Computed values

Compound	System	Theory	Remark	Energy of adsorption, negative when adsorption is favorable [eV]
Si₂H₆ on GaN(0001) with 75% of top Ga sites capped by NH₂ and 25% by NH₃	coverage 0.95 × 10¹⁴ cm⁻², molecular state	r2SCAN+rVV10	not checked against measurements; the slab has an unscreened polarization field	-0.33